cubic diamond (C), germanium–magnesium defect pair (Ge_{C}–Mg_{C}), net spin 1 μB at charge -1 and 0 μB at charge -2 / HISS (remark: it has rearranged away from the named sites; the pair isn't bound at some charges; such values missed their lab check) / E(q = -1, Req of q = -2) − E(q = -1, Req of q = -1): 0.42 eV / Huang–Rhys S of the final charge state -1 after a vertical transition at the geometry of charge state -2: 6.7 / effective harmonic phonon energy of the q = -1 potential energy curve in the -1/-2 configuration coordinate diagram: 62 meV / E(q = -2, Req of q = -1) − E(q = -2, Req of q = -2): 0.50 eV / Huang–Rhys S of the final charge state -2 after a vertical transition at the geometry of charge state -1: 7.5 / effective harmonic phonon energy of the q = -2 potential energy curve in the -1/-2 configuration coordinate diagram: 67 meV
hydroxylated rutile SnO2(110) with 4.7 terminal OH and 4.7 bridging OH per nm², reaction O-ZnMe* + H2O → O-Zn(OH)* + CH4 (co-reactant's ligand exchange; following O-H* + ZnMe2 → O-ZnMe* + CH4; the grafted Zn is bonded to one O and one OH of the surface), 1.29 nm² cell / r²SCAN+rVV10 (remark: this method missed its lab check on barriers; other bonds change too; sensitive to the slab's thickness) / reverse barrier from the adsorbed products: 1.44 eV
clean m-ZrO2(-111), etch step *ZrF + HF(g) → *ZrF-F + H (on 1 O), where F is shared with Zr (HF splitting its H-F bond; once the site has reacted with 1 HF), 1.33 nm² cell / r²SCAN+rVV10 (remark: the saddle covers only a later part of the step) / interatomic Zr-F distance in the activated complex (bond made by the reaction): 2.77 Å / F-H separation at the saddle point (bond broken in the reaction): 1.92 Å / lower bound on the barrier's imaginary frequency along the reaction coordinate at the transition state: 89 1/cm
amorphous ternary oxide containing indium and zinc in a mole ratio of 1 to 5, O atom (bonded to 3 In and 1 Zn; 3.60 Å from the defect) at an O vacancy holding one H (charge -1; as H on metal; the missing O was bonded to 1 In and 3 Zn; nearest metals Zn at 1.6 Å, Zn at 1.9 Å, In at 2.1 Å, Zn at 2.5 Å and Zn at 3.1 Å) / r2SCAN (remark: not checked against measurements; a learned potential made the glass; it may ionize in a larger cell; metals trap two of the electrons, and in HSE06 such forms are almost never as stable as charge +1; without the cell's charged background, about 0.2 eV higher per unit of positive charge; with the core hole its sign may differ) / initial-state O 1s binding energy relative to the average for oxygen in the defect-free film: -0.38 eV / initial-state O 1s core-level shift (CLS) from the same atom's binding energy in the pristine structure: -0.38 eV
monoclinic Ga2O3, silicon–titanium defect pair (Si_{Ga}–Ti_{Ga}), charge +1, spin 1/2, on the Ga site with 4 O at a mean 1.84 Å and the Ga site with 6 O at a mean 2.00 Å, about Cs symmetry, nucleus: Ga with 4 O at 1.82 to 1.86 Å, 3.3 Å from the atom with the most spin, mean of 2 alike / r²SCAN on HSE06 geometries / ⁶⁹Ga quadrupole coupling constant: 13.4 MHz / ∫(ρ↑ − ρ↓) dV over the atom's Voronoi cell: 0.003 electrons
Si2N2O in Cmc21, Mn on Si's site, charge -2, spin 5/2, about C1 symmetry, nucleus: N with 2 Si at 1.64 Å and 1 Mn at 2.02 Å, 2.02 Å from the atom with the most spin / HSE06 / ¹⁴N principal hyperfine coupling constant (smallest in magnitude): 0.75 MHz / principal component of A(¹⁴N) with the second-largest magnitude: 1.06 MHz / largest-magnitude principal component of the nitrogen-14 hyperfine interaction: 2.20 MHz / core-polarization contribution to the ¹⁴N isotropic hyperfine coupling constant: -0.28 MHz
amorphous phase of In-Ga-Zn-O with 4:1:1 cation stoichiometry, O atom (bonded to 3 In and 1 Zn; 3.98 Å from the defect) at interstitial H (charge +1; as a hydroxyl; nearest metals In at 2.5 Å, Zn at 2.5 Å, In at 2.6 Å, In at 2.8 Å and In at 3.0 Å) / r2SCAN (remark: not checked against measurements; a learned potential made the glass; without the cell's charged background, about 0.2 eV higher per unit of positive charge; with the core hole its sign may differ) / initial-state O 1s binding energy relative to the average for oxygen in the defect-free film: 0.53 eV / initial-state O 1s core-level shift (CLS) from the same atom's binding energy in the pristine structure: 0.10 eV
hydroxylated monoclinic HfO2(-111), with 2.3 terminal OH and 2.3 bridging OH per nm², band of the O-H stretch of hydrogen-bonded OH bonded to two Hf (one mode per cell) at the reacting site before the step O-H* + RuCp2 → O-Ru(C5H5)* + CpH, 1.3 nm² cell / r²SCAN+rVV10 (remark: not checked against measurements) / surface-normal component of the infrared intensity per cell: 35 km/mol
5-atom titanium nucleus on α-cristobalite SiO2(101) bearing 4.9 single (non-geminal) silanols per nm² / r²SCAN+rVV10 (remark: this method missed its lab check; reactions weren't searched for, so a lower one may exist) / energy difference E(surface bonds broken) − E(lowest intact form): -8.58 eV
adsorbate-free Pt (111) facet, C atom (in C2H6N; bonded to 3 H and N; one of 2 alike) of the adsorbed product of the step SiMe3* → SiMe2* + Me* (earlier: SiMe3(NMe2) dissociates at its bond to NMe2), coverage 0.94 per nm² / r²SCAN on r²SCAN+rVV10 geometries (remark: the program warned about the relaxation's electronic state; the product may have lower forms) / initial-state Bader charge of C (no core hole): 0.38 e / q_Bader(C) with the core hole (hole charge included): -0.76 e / Bader electron gain ΔN of the adsorbate in response to core ionization (overestimates the transferred charge): 0.62 / full span of initial-state C 1s XPS shifts within the set of like atoms (highest − lowest): 0.06 eV
thermal ALD of Ir on Ir(111) from Ir(Me-amd)(CO)2, then chd, doses: 10 Pa for 2 s then 100 Pa for 10 s, with 5 s purges, Me-amd: N,N'-dimethylacetamidinate, chd: 1,3-cyclohexadiene / a mean-field microkinetic model on rev-vdW-DF2 (worse than guessing on published processes) (remark: this model missed its lab check; the model has no sink for the precursor's carbon, so any that stays limits growth; by-products leave only because the model's crowding weakens their binding; unlimited, CVD-like growth from an endless supply of gas, with solid C favoured) / net number of Ir atoms deposited per unit area per cycle at 400 °C: 0.63 atoms/nm²
initially unpassivated copper (111) surface with bromine adsorbed to an areal density of 18.2 atoms/nm², reaction Br(g) → Br(surface), 0.66 nm² cell / r²SCAN+rVV10 (remark: this method missed its lab check; a lower structure may exist; a rebuilt layer, which a real surface needn't reach) / coverage-averaged reaction energy, 0 → this coverage: -2.37 eV
amorphous ternary oxide containing gallium and zinc in a mole ratio of 5 to 1, O atom (bonded to 2 Ga and 1 Zn; 3.46 Å from the defect) at interstitial H (charge -1; as H on metal; nearest metals Ga at 1.6 Å, Ga at 1.7 Å, Ga at 2.8 Å, Ga at 3.0 Å and Ga at 3.1 Å) / r2SCAN (remark: such values missed their lab check; a learned potential made the glass; usually not the lowest form at this charge) / ¹⁷O quadrupolar coupling constant C_Q: 5.83 MHz / quadrupolar asymmetry: 0.34
amorphous In-Ga oxide (In:Ga = 2:1), In atom (bonded to 6 O; 3.70 Å from the defect) at an O vacancy (charge +2; the missing O was bonded to 2 In and 1 Ga; nearest metals Ga at 2.6 Å, In at 2.6 Å, In at 2.8 Å, In at 3.2 Å and In at 3.4 Å) / HSE06 on r²SCAN geometries (remark: such values missed their lab check, which had only other elements; a learned potential made the glass; includes a lasting rearrangement of the glass) / ¹¹⁵In C_Q: 214 MHz
otherwise H-capped (11-20) surface of the 4H polytype of SiC, reaction CH3* + H* → CH2* + H2(g) (elimination from an adsorbed fragment; the group's H leaves with the other site's H) at two bonded surface atoms (Si-CH3 and C-H), 1.07 nm² cell / rev-vdW-DF2//r²SCAN+rVV10 (remark: not checked against measurements; the path's product lies well above the lowest) / ΔE_rxn (to separated products): 4.18 eV / ΔE_rxn to the adsorbed products, prior to product desorption: 4.12 eV / desorption energy E_des of the gaseous product: 0.06 eV
amorphous In-Ga-Zn oxide (In:Ga:Zn = 3:2:1), O atom (bonded to 4 In at 2.12 to 2.50 Å), defect-free, quenched sample 6 / HSE06 on r²SCAN geometries (remark: such values missed their lab check; a learned potential made the glass) / ¹⁷O quadrupolar coupling constant C_Q: 4.10 MHz
indium vacancy near the interface between Al2O3 and As-terminated In0.5Ga0.5As(001), 5.4 Å into the In0.5Ga0.5As from interface 2, the lower As-terminated (001) face of In0.5Ga0.5As against Al2O3, at a site bonded to 4 As / HSE06 (remark: one site in one model; this method missed its lab check) / isotropic part of the 75As hyperfine tensor at the atom with the largest spin, charge state 0: 429.9 MHz
V-doped ZnO (P63mc, 2.78% of Zn sites substituted, 1.2×10²¹ cm⁻³), periodic array of neutral dopants, at the undoped r2SCAN lattice, no spin-orbit coupling / r2SCAN (remark: the same calculation in HSE06 missed its lab check) / calculated shift in bandgap energy from the undoped to the doped crystal (host-like band edges): 0.037 eV
wurtzite AlN co-doped with Ca (8.33% of cation sites) and Hf (8.33% of cation sites), (0001) film at -1% biaxial strain, one quasi-random Al40Ca4Hf4N48 cell, lowest unconstrained path found for polarization reversal in 48 formula units / r²SCAN+rVV10 (remark: not checked against measurements) / polarization reversal barrier: 75.6 meV per formula unit
amorphous phase of In-Ga-Zn-O with 2:1:3 cation stoichiometry, In atom (bonded to 5 O at 2.04 to 2.30 Å), defect-free, quenched sample 7 / HSE06 on r²SCAN geometries (remark: such values missed their lab check, which had only other elements; a learned potential made the glass) / ¹¹⁵In C_Q: 416 MHz
dissociation of adsorbed SiH2Cl2 into adsorbed SiHCl2 and adsorbed H on the Si-terminated (011) surface of PtSi (b < a < c setting) precovered with 15.8 Si per nm², 1.58 nm² cell / RPBE//rev-vdW-DF2 (remark: not checked against measurements; the surface itself rearranges; the layer rearranges into a higher form than its reference, and a lower one may exist; the layer rearranges into a lower form than its reference; an adsorbed state may be short-lived; the search may have missed a lower arrangement of the layer) / ΔrE for separately adsorbed species: -1.07 eV
amorphous ternary oxide containing gallium and zinc in a mole ratio of 2 to 1, O atom (bonded to 1 Ga and 3 Zn at 1.87 to 2.10 Å), defect-free, quenched sample 3 / r2SCAN (remark: such values missed their lab check; a learned potential made the glass) / ¹⁷O quadrupolar coupling constant C_Q: -3.78 MHz / quadrupolar asymmetry: 0.62
cubic CoSi2 in Fm-3m, vacancy-mediated migration of indium, on Si's site, paired with a vacancy of Si / PBEsol on r²SCAN geometries (remark: the same calculation in r2SCAN missed its lab check; may not be converged with the cell's size) / activation energy of diffusion at a fixed vacancy concentration: 0.89 eV
diamond-cubic Ge in Fd-3m, interstitial vanadium (V, which isn't a vacancy), in its lowest form at each charge / DD-r²SCAN / min eig(Pij), elastic dipole tensor, q = +1, EF − E_VBM = 0 (positive for expansion): 4.9 eV / elastic dipole P_mid (intermediate eigenvalue, positive for outward expansion of the crystal), charge +1, EF = VBM: 6.1 eV / largest principal value of the elastic dipole tensor in charge state +1 with the Fermi level at the VBM (positive for lattice expansion): 6.1 eV
Rh(111) surface, no adsorbates or surface termination groups, reaction Ta(NMe2)5 → Ta(NMe2)4* + NMe2* (dissociative adsorption), 0.99 nm² cell / r²SCAN+rVV10 (remark: this method missed its lab check on barriers; crowded by its periodic images; r2SCAN+rVV10's magnetism here may be an artefact) / barrier height referenced to the adsorbed state: 0.08 eV / saddle-point energy relative to the separated reactants: -2.34 eV / reverse barrier: 0.04 eV / overall barrier height, largest energy difference between any state and a later, higher one: 0.08 eV
amorphous phase of In-Ga-Zn-O with 3:1:1 cation stoichiometry, O atom (bonded to 4 In at 2.15 to 2.34 Å), defect-free, quenched sample 6 / r2SCAN (remark: such values missed their lab check; a learned potential made the glass) / ¹⁷O quadrupolar coupling constant C_Q: 3.78 MHz / quadrupolar asymmetry: 0.43
(0001) face of beta-Si3N4 bearing 6.0 NH2 and 6.0 NH species per square nanometre, N atom (in a molecule with no bond to the surface; bonded to 2 N; accepting an H bond from N) of intact adsorbed benzotriazole, coverage 0.67 per nm² / PBEsol ΔSCF on r²SCAN+rVV10 geometries (remark: not checked against measurements) / core-level N 1s binding-energy shift (relative to N bonded to 2 N in gaseous benzotriazole): -1.71 eV
reaction MoCp2Cl2* → MoCpCl2* + (Cp)* on Mo(110) precovered with 6.8 Cl per nm², 1.75 nm² cell / harmonic transition-state theory on r²SCAN+rVV10//rev-vdW-DF2 (remark: the same calculation in rev-vdW-DF2 missed its lab check on clean surfaces' barriers; an adsorbed state may be short-lived; the path may rise further; only an estimate, as no saddle converged; may be too fast, as any rise to the separated fragments isn't counted) / log10 k_fwd (s⁻¹) at 200 °C: -1.7 / log10 k_fwd (s⁻¹) at 300 °C: 0.8 / log10 k_fwd (s⁻¹) at 400 °C: 2.5
SiO2 on Si0.5Ge0.5(001) strained to Si, Si dangling bond (backed by two Si and one Ge, a centre of the Pb family) with added H near the interface, 0.9 Å into the Si0.5Ge0.5 from interface 1 / HSE06 (remark: one site in one model; a lower structure may be missing; this method missed its lab check) / ΔE(passivation) with H2 molecules as the source or sink of atoms, for εF at midgap in Si0.5Ge0.5 (negative values exothermic): -1.09 eV
HfZrO4 in Pc, nitrogen–silicon defect pair (N_{O}–Si_{Hf}), polar orthorhombic phase, Hf and Zr in alternate (001) planes, charge +2, spin 1/2, on the O site with 2 Hf and 2 Zr at a mean 2.19 Å, about C1 symmetry, nucleus: N with 1 O at 1.36 Å, 1 Si at 1.81 Å and 1 Zr at 2.39 Å, part of the defect and with the most spin / HSE06 / ¹⁴N Fermi contact hyperfine constant: 36.2 MHz / dipolar hyperfine coupling T of ¹⁴N (A∥ = A_iso + 2T): 38.3 MHz / ∫(ρ↑ − ρ↓) dV over the atom's Voronoi cell: 0.693 electrons / Ns↑ − Ns↓ in the atom's PAW sphere: 0.022 electrons / Np↑ − Np↓ in the atom's PAW sphere: 0.484 electrons
gaseous B(OH), name: hydroxoboron / G0W0@ωB97X-D3(BJ)//ωB97X-D3(BJ) / ionization energy of occupied level 1, counted from the highest, degenerate levels grouped: 9.9 eV / ionization energy of occupied level 2, counted from the highest, degenerate levels grouped: 15.2 eV / ionization energy of occupied level 3, counted from the highest, degenerate levels grouped: 16.2 eV
bare GaN(10-10), reaction TiCl4 → TiCl3* + Cl* (dissociative adsorption), 0.99 nm² cell / rev-vdW-DF2//r²SCAN+rVV10 (remark: r2SCAN+rVV10 missed its lab check on barriers; a higher saddle may lie on the way; other bonds change too; the saddle covers only a later part of the step; the saddle covers only part of the step) / reverse barrier: 0.28 eV